Computed values

Calculations on Pb6SiO8 (space group F-43m) with SevenNet-0 (machine-learned potential) yield a shear modulus (Hill average) of 12.86 GPa, a Young's modulus (Hill average) of 32.81 GPa, an elastic constant C11 of 35.81 GPa, an elastic constant C12 of 18.59 GPa, an elastic constant C44 of 16.84 GPa and a Poisson's ratio (Hill average) of 0.275.